Relaxed structures from a DFT study of SiH4 adsorbed on Ir(111) precovered with 1.9 hfac per nm²

They can include metastable forms and reference structures, such as a clean host or a free molecule. Learned potentials proposed many of the starting structures, and made any amorphous part.

A slab (C15F18H7Ir150O6Si), relaxed in rev-vdW-DF2 with the first 100 atoms held:
197
Lattice="13.643 0 0 -6.8215 11.8152 0 0 0 30" pbc="T T F"
Ir 1.364 0.788 6
Ir 4.093 0.788 6
Ir 6.821 0.788 6
Ir 9.55 0.788 6
Ir 12.279 0.788 6
Ir 0 3.151 6
Ir 2.729 3.151 6
Ir 5.457 3.151 6
Ir 8.186 3.151 6
Ir 10.914 3.151 6
Ir -1.364 5.514 6
Ir 1.364 5.514 6
Ir 4.093 5.514 6
Ir 6.822 5.514 6
Ir 9.55 5.514 6
Ir -2.729 7.877 6
Ir 0 7.877 6
Ir 2.729 7.877 6
Ir 5.457 7.877 6
Ir 8.186 7.877 6
Ir -4.093 10.24 6
Ir -1.364 10.24 6
Ir 1.364 10.24 6
Ir 4.093 10.24 6
Ir 6.822 10.24 6
Ir 0 0 8.228
Ir 2.729 0 8.228
Ir 5.457 0 8.228
Ir 8.186 0 8.228
Ir 10.914 0 8.228
Ir -1.364 2.363 8.228
Ir 1.364 2.363 8.228
Ir 4.093 2.363 8.228
Ir 6.822 2.363 8.228
Ir 9.55 2.363 8.228
Ir -2.729 4.726 8.228
Ir 0 4.726 8.228
Ir 2.729 4.726 8.228
Ir 5.457 4.726 8.228
Ir 8.186 4.726 8.228
Ir -4.093 7.089 8.228
Ir -1.364 7.089 8.228
Ir 1.364 7.089 8.228
Ir 4.093 7.089 8.228
Ir 6.821 7.089 8.228
Ir -5.457 9.452 8.228
Ir -2.729 9.452 8.228
Ir 0 9.452 8.228
Ir 2.729 9.452 8.228
Ir 5.457 9.452 8.228
Ir 0 1.575 10.456
Ir 2.729 1.575 10.456
Ir 5.457 1.575 10.456
Ir 8.186 1.575 10.456
Ir 10.914 1.575 10.456
Ir -1.364 3.938 10.456
Ir 1.364 3.938 10.456
Ir 4.093 3.938 10.456
Ir 6.822 3.938 10.456
Ir 9.55 3.938 10.456
Ir -2.729 6.301 10.456
Ir 0 6.301 10.456
Ir 2.729 6.301 10.456
Ir 5.457 6.301 10.456
Ir 8.186 6.301 10.456
Ir -4.093 8.665 10.456
Ir -1.364 8.665 10.456
Ir 1.364 8.665 10.456
Ir 4.093 8.665 10.456
Ir 6.821 8.665 10.456
Ir -5.457 11.027 10.456
Ir -2.729 11.027 10.456
Ir 0 11.027 10.456
Ir 2.729 11.027 10.456
Ir 5.457 11.027 10.456
Ir 1.364 0.788 12.684
Ir 4.093 0.788 12.684
Ir 6.821 0.788 12.684
Ir 9.55 0.788 12.684
Ir 12.279 0.788 12.684
Ir 0 3.151 12.684
Ir 2.729 3.151 12.684
Ir 5.457 3.151 12.684
Ir 8.186 3.151 12.684
Ir 10.914 3.151 12.684
Ir -1.364 5.514 12.684
Ir 1.364 5.514 12.684
Ir 4.093 5.514 12.684
Ir 6.822 5.514 12.684
Ir 9.55 5.514 12.684
Ir -2.729 7.877 12.684
Ir 0 7.877 12.684
Ir 2.729 7.877 12.684
Ir 5.457 7.877 12.684
Ir 8.186 7.877 12.684
Ir -4.093 10.24 12.684
Ir -1.364 10.24 12.684
Ir 1.364 10.24 12.684
Ir 4.093 10.24 12.684
Ir 6.822 10.24 12.684
Ir 0.002 0 14.891
Ir 2.724 0.005 14.883
Ir 5.46 0.007 14.902
Ir 8.17 0.009 14.915
Ir 10.914 0 14.889
Ir -1.363 2.363 14.89
Ir 1.369 2.379 14.901
Ir 4.101 2.38 14.934
Ir 6.813 2.363 14.913
Ir 9.534 2.358 14.902
Ir 0.017 4.735 14.914
Ir 2.732 4.734 14.914
Ir 8.167 4.725 14.933
Ir 10.913 4.719 14.884
Ir -1.351 7.081 14.905
Ir 1.369 7.083 14.902
Ir 4.104 7.072 14.933
Ir 6.825 7.081 14.914
Ir 9.543 7.089 14.902
Ir -2.742 9.443 14.906
Ir 5.47 9.441 14.9
Ir 8.187 9.433 14.916
Ir 0.001 9.468 14.906
Ir 2.737 9.454 14.884
Ir 5.457 4.725 14.985
Ir -2.719 6.278 17.047
Ir -1.366 8.663 17.046
Ir 1.379 8.688 17.046
Ir -2.757 11.029 17.049
Ir 2.699 1.527 17.062
Ir -0.013 1.569 17.082
Ir 10.925 1.568 17.077
Ir -1.356 3.915 17.071
Ir 4.08 3.887 17.121
Ir 9.604 3.941 17.063
Ir 6.869 3.958 17.12
Ir -0.037 6.299 17.125
Ir 5.419 6.333 17.121
Ir -4.08 8.699 17.128
Ir 4.066 8.716 17.064
Ir -5.483 11.032 17.075
Ir 0.016 10.999 17.129
Ir 2.743 11.049 17.071
Ir 5.455 11.042 17.076
Ir 5.439 1.532 17.153
Ir 8.195 1.594 17.188
Ir 1.375 3.922 17.185
Ir 2.7 6.337 17.153
Ir 8.229 6.309 17.158
Ir 6.799 8.664 17.181
C 7.44 2.19 19.112
O 7.251 3.558 19.055
O 3.548 3.761 19.056
C 2.267 4.279 19.113
O 5.57 6.871 19.054
C 6.662 7.719 19.111
C 6.03 1.547 19.233
C 2.415 5.821 19.234
O 0.124 6.59 19.206
C 7.921 6.817 19.236
O -3.903 8.41 19.207
O -0.316 10.992 19.207
C 5.934 0.18 19.706
C 1.279 6.587 19.704
C 9.154 7.415 19.708
H 5.367 2.226 19.788
H 7.663 5.905 19.793
H 3.334 6.057 19.791
F 9.572 2.562 20.148
F 5.275 9.381 20.145
F 1.528 2.247 20.15
C 8.406 1.892 20.28
C 1.526 3.591 20.28
C 6.437 8.705 20.278
F 8.693 0.572 20.381
F 0.238 3.998 20.379
F 7.438 9.613 20.379
F 3.874 0.53 20.836
F 9.881 5.458 20.839
F 2.611 8.197 20.834
C 1.457 7.501 20.943
C -1.766 11.696 20.946
C -3.793 6.805 20.95
F -2.538 7.252 21.079
F 0.444 8.368 21.063
F -2.01 10.386 21.071
F 7.855 2.273 21.459
F 2.13 3.881 21.46
F 6.381 8.038 21.458
H 5.057 3.383 21.754
H 6.824 5.055 21.772
H 4.494 5.749 21.755
F 5.676 0.317 22.063
F 1.52 6.748 22.062
F 9.158 7.123 22.065
Si 5.454 4.727 22.256
H 5.443 4.723 23.745

A slab (C15F18H7Ir150O6Si), relaxed in rev-vdW-DF2 with the first 100 atoms held:
197
Lattice="13.643 0 0 -6.8215 11.8152 0 0 0 30" pbc="T T F"
Ir 1.364 0.788 6
Ir 4.093 0.788 6
Ir 6.821 0.788 6
Ir 9.55 0.788 6
Ir 12.279 0.788 6
Ir 0 3.151 6
Ir 2.729 3.151 6
Ir 5.457 3.151 6
Ir 8.186 3.151 6
Ir 10.914 3.151 6
Ir -1.364 5.514 6
Ir 1.364 5.514 6
Ir 4.093 5.514 6
Ir 6.822 5.514 6
Ir 9.55 5.514 6
Ir -2.729 7.877 6
Ir 0 7.877 6
Ir 2.729 7.877 6
Ir 5.457 7.877 6
Ir 8.186 7.877 6
Ir -4.093 10.24 6
Ir -1.364 10.24 6
Ir 1.364 10.24 6
Ir 4.093 10.24 6
Ir 6.822 10.24 6
Ir 0 0 8.228
Ir 2.729 0 8.228
Ir 5.457 0 8.228
Ir 8.186 0 8.228
Ir 10.914 0 8.228
Ir -1.364 2.363 8.228
Ir 1.364 2.363 8.228
Ir 4.093 2.363 8.228
Ir 6.822 2.363 8.228
Ir 9.55 2.363 8.228
Ir -2.729 4.726 8.228
Ir 0 4.726 8.228
Ir 2.729 4.726 8.228
Ir 5.457 4.726 8.228
Ir 8.186 4.726 8.228
Ir -4.093 7.089 8.228
Ir -1.364 7.089 8.228
Ir 1.364 7.089 8.228
Ir 4.093 7.089 8.228
Ir 6.821 7.089 8.228
Ir -5.457 9.452 8.228
Ir -2.729 9.452 8.228
Ir 0 9.452 8.228
Ir 2.729 9.452 8.228
Ir 5.457 9.452 8.228
Ir 0 1.575 10.456
Ir 2.729 1.575 10.456
Ir 5.457 1.575 10.456
Ir 8.186 1.575 10.456
Ir 10.914 1.575 10.456
Ir -1.364 3.938 10.456
Ir 1.364 3.938 10.456
Ir 4.093 3.938 10.456
Ir 6.822 3.938 10.456
Ir 9.55 3.938 10.456
Ir -2.729 6.301 10.456
Ir 0 6.301 10.456
Ir 2.729 6.301 10.456
Ir 5.457 6.301 10.456
Ir 8.186 6.301 10.456
Ir -4.093 8.665 10.456
Ir -1.364 8.665 10.456
Ir 1.364 8.665 10.456
Ir 4.093 8.665 10.456
Ir 6.821 8.665 10.456
Ir -5.457 11.027 10.456
Ir -2.729 11.027 10.456
Ir 0 11.027 10.456
Ir 2.729 11.027 10.456
Ir 5.457 11.027 10.456
Ir 1.364 0.788 12.684
Ir 4.093 0.788 12.684
Ir 6.821 0.788 12.684
Ir 9.55 0.788 12.684
Ir 12.279 0.788 12.684
Ir 0 3.151 12.684
Ir 2.729 3.151 12.684
Ir 5.457 3.151 12.684
Ir 8.186 3.151 12.684
Ir 10.914 3.151 12.684
Ir -1.364 5.514 12.684
Ir 1.364 5.514 12.684
Ir 4.093 5.514 12.684
Ir 6.822 5.514 12.684
Ir 9.55 5.514 12.684
Ir -2.729 7.877 12.684
Ir 0 7.877 12.684
Ir 2.729 7.877 12.684
Ir 5.457 7.877 12.684
Ir 8.186 7.877 12.684
Ir -4.093 10.24 12.684
Ir -1.364 10.24 12.684
Ir 1.364 10.24 12.684
Ir 4.093 10.24 12.684
Ir 6.822 10.24 12.684
Ir 0.002 0 14.892
Ir 2.724 0.005 14.884
Ir 5.46 0.006 14.902
Ir 8.17 0.009 14.916
Ir 10.914 0 14.89
Ir -1.363 2.363 14.891
Ir 1.369 2.379 14.901
Ir 4.101 2.38 14.932
Ir 6.813 2.363 14.912
Ir 9.534 2.358 14.902
Ir 0.017 4.736 14.915
Ir 2.732 4.734 14.913
Ir 8.168 4.726 14.932
Ir 10.913 4.719 14.885
Ir -1.351 7.081 14.906
Ir 1.369 7.083 14.902
Ir 4.103 7.072 14.931
Ir 6.825 7.082 14.913
Ir 9.543 7.088 14.902
Ir -2.742 9.443 14.907
Ir 5.47 9.441 14.9
Ir 8.187 9.433 14.917
Ir 0 9.468 14.907
Ir 2.737 9.454 14.885
Ir 5.457 4.725 14.982
Ir -2.719 6.278 17.047
Ir -1.366 8.663 17.047
Ir 1.379 8.688 17.047
Ir -2.757 11.029 17.05
Ir 2.7 1.527 17.062
Ir -0.012 1.569 17.082
Ir 10.925 1.568 17.078
Ir -1.355 3.915 17.072
Ir 4.081 3.887 17.116
Ir 9.604 3.942 17.063
Ir 6.87 3.958 17.115
Ir -0.036 6.299 17.127
Ir 5.418 6.333 17.116
Ir -4.08 8.698 17.13
Ir 4.066 8.715 17.064
Ir -5.483 11.032 17.076
Ir 0.015 11 17.131
Ir 2.742 11.049 17.071
Ir 5.455 11.041 17.076
Ir 5.44 1.534 17.153
Ir 8.197 1.592 17.189
Ir 1.373 3.921 17.187
Ir 2.701 6.335 17.153
Ir 8.227 6.309 17.158
Ir 6.8 8.666 17.183
O 7.263 3.563 19.046
O 3.547 3.747 19.048
O 5.559 6.88 19.045
C 7.444 2.194 19.111
C 2.27 4.273 19.113
C 6.656 7.72 19.111
C 6.032 1.557 19.233
C 2.424 5.815 19.234
O 0.134 6.59 19.207
C 7.911 6.813 19.236
O -3.908 8.401 19.208
O -0.32 11 19.208
C 5.934 0.191 19.708
C 1.289 6.582 19.707
C 9.146 7.408 19.708
H 5.369 2.239 19.787
H 7.65 5.899 19.791
H 3.345 6.049 19.788
F 5.282 9.391 20.149
F 1.517 2.247 20.153
F 9.577 2.552 20.151
C 8.398 1.909 20.291
C 1.547 3.589 20.292
C 6.427 8.69 20.29
F 8.658 0.588 20.432
F 0.271 4.022 20.432
F 7.443 9.574 20.43
F 3.882 0.551 20.848
H 5.447 4.738 20.848
F 9.857 5.449 20.848
F 2.622 8.188 20.839
C -3.807 6.797 20.953
C 1.471 7.488 20.95
C -1.761 11.713 20.953
F -2.548 7.234 21.082
F 0.456 8.351 21.082
F -2.008 10.403 21.083
F 7.841 2.337 21.453
F 2.194 3.859 21.455
F 6.333 7.995 21.453
F 5.69 0.334 22.065
F 1.543 6.727 22.062
F 9.144 7.125 22.065
Si 5.459 4.731 22.338
H 5.138 3.358 22.824
H 6.812 5.131 22.82
H 4.44 5.694 22.841
